| Formula | System | Theory | Remark | Result |
|---|---|---|---|---|
| (101)-oriented alpha-cristobalite SiO<sub>2</sub> with 4.9 Q3 Si-OH surface sites per nm² | band of the antisymmetric Si-O stretch of O bonded to two Si (one mode per cell) at the reacting site after the step O-H* + SiMe2(NMe2)2 → O-SiMe(NMe2)2* + CH4, slab model with a cell area of 1.6 nm² | r2SCAN+rVV10 | not checked against measurements; the product may have lower forms | infrared intensity (per cell, field normal to the surface) 240 km/mol |
| amorphous InGaZnO<sub>4</sub> with a surface OH density of 6.9 nm⁻² | band of the O-H stretch of weakly hydrogen-bonded OH bonded to Ga and W (one mode per cell) at the reacting site after the step O-WF5* + H2O → O-WF4(OH)* + HF (earlier: WF6 binds at O-H and loses F as HF), slab model with a cell area of 1.2 nm² | rev-vdW-DF2 | not checked against measurements; one small patch, and a learned potential made the glass; the product may have lower forms | infrared intensity (per cell, field normal to the surface) 46 km/mol |
| surface-hydroxylated α-Al<sub>2</sub>O<sub>3</sub>(0001) with bridge-bonded OH at an areal density of 15.3 nm⁻² | band of the O-H stretch of weakly hydrogen-bonded OH bonded to two Al (one mode per cell) at the reacting site after the step O-H* + MoOCl4 → O-MoOCl3* + HCl, slab model with a cell area of 1.4 nm² | r2SCAN+rVV10 | not checked against measurements; the product may have lower forms | infrared intensity (per cell, field normal to the surface) 28 km/mol |
| β-Si<sub>3</sub>N<sub>4</sub>(0001) with NH<sub>2</sub> and NH coverages of 6.0 and 6.0 nm⁻² | band of the bend of NH bonded to two Si (one mode per cell) at the reacting site after the step N-H* + N-HfCl3* → (N)2HfCl2* + HCl (earlier: HfCl4 binds at N-H and loses Cl as HCl), slab model with a cell area of 1.5 nm² | PBEsol | not checked against measurements; another conformer than in r2SCAN+rVV10; the product may have lower forms; rough, from few k-points | infrared intensity (per cell, summed over both in-plane directions) 170 km/mol |
| Si(100)-(2×1), with one H on each dimer atom | band of the antisymmetric Si-O stretch of O bonded to C and Si (mixed with the O-C stretch of CH3 bonded to O; one mode per cell) at the reacting site after the step Si-H* + Si(nPr)(OMe)3 → Si-Si(nPr)(OMe)2* + MeOH, 1.2 nm² cell | rev-vdW-DF2 | not checked against measurements; the product may have lower forms | infrared intensity (per cell, field normal to the surface) 1.4 km/mol |